| crystal | symmetry | functional | reflectance (450 nm) [%] | reflectance (550 nm) [%] | reflectance (633 nm) [%] | reflectance (650 nm) [%] |
|---|---|---|---|---|---|---|
| Sr2Au4GaGe3 | P-4m2, No. 115 | r2SCAN meta-GGA | 48 | 53 | 56 | 57 |
| LaRuIn | C2/m, No. 12 | r2SCAN meta-GGA | 54 | 54 | 58 | 58 |
| Ca2GaBi4 | I4/mmm, No. 139 | r2SCAN+rVV10 | 69 | 73 | 73 | 73 |
| Pd7Pt2Bi2 | Imm2, No. 44 | r2SCAN meta-GGA | 61 | 64 | 66 | 67 |
| Ti3TaC4 | Pm-3m, No. 221 | r2SCAN meta-GGA | 45 | 43 | 40 | 39 |
| Y2Cu3Zn2 | C2/m, No. 12 | r2SCAN meta-GGA | 50 | 57 | 61 | 62 |
| TiNbPd4 | Pmmm, No. 47 | r2SCAN meta-GGA | 52 | 49 | 51 | 52 |
| Ca2Rh2In | Immm | r2SCAN meta-GGA | 49 | 49 | 51 | 51 |